* BaZrPt in No. 129: PBEsol intrinsic resistivity at 300 K 32.9 μΩ-cm
* Y3PdIn2Al3 in No. 189: HSE06 (remark: doubtful: it includes the strain energy of another functional's geometry) heat of formation -0.77 eV per atom
* VWRhPt in Pmmm: r²SCAN longest Pt bond length in the first coordination shell 2.746 Å
* Fr2Ga2As2O in No. 12: AM05 volume per atom 27.4 A^3/atom
* ordered Ga0.5Al1.5NP in No. 6: PBEsol electron effective mass m* 0.24 mₑ
* PbCdSe2 in R-3m: PBEsol volume per atom 25.3 A^3/atom
* Al4NAs3 in No. 38, under biaxial strain of +2% in the (010) plane: r²SCAN (remark: doubtful: the average over energy may be far from the value at the Fermi level itself, and can even change the other way) near-Fermi-level density of states (DOS, window half-width ≈ 0.2 eV) 0.078 states/eV per atom
* ordered Sn1.5Si0.5Pb3 in No. 160: r²SCAN near-Fermi-level density of states (DOS, window half-width ≈ 0.2 eV) 0.210 states/eV per atom
* β-tungsten monoboride: r²SCAN cell parameter a 3.162 Å, unit cell dimension b 8.458 Å, c-axis length 3.095 Å, volumetric mass density 15.62 g/cm³, mean NN distance 2.092 Å, shortest center-to-vertex distance in the W coordination polyhedron 2.322 Å; vs expt.: a = 3.19 Å (oC8, on the paper's own axes), density 16 g/cm³ (β)
* Sr2CaMg6N6 in P-31m: PBEsol electron effective mass m* 0.20 mₑ
* SrCaNCl in R3m: vdW-DF-cx volume per atom 20.6 A^3/atom
* beta-gallium nitride, -3% axial strain in the [111] direction: DD-PBE0 computed electronic band gap 2.98 eV; vs expt.: unstrained GaN (zinc-blende, F-43m): band gap 3.27 eV (approximate value)
* CuGe2Te3 in Imm2: LDA (remark: doubtful: it includes the strain energy of another functional's geometry) heat of formation -0.03 eV per atom
* Ba2CaMgZn2Se6 in No. 12: r²SCAN electron effective mass m* 0.42 mₑ
* ordered ZrTaSi0.5Ge0.5 in No. 63: HSE06 heat of formation -0.79 eV per atom
* SrSiTeO6 in No. 188: r²SCAN electron effective mass m* 0.55 mₑ